Task: estimate the r2SCAN meta-GGA result for Cr1 N2 W1 (Cm) (-2.25% biaxial strain in the (001) plane).
Answer: near-Fermi-level density of states (DOS, window half-width ≈ 0.4 eV) 0.353 states/eV per atom and highest spin magnetic moment among all atomic sites 2.798 μ_B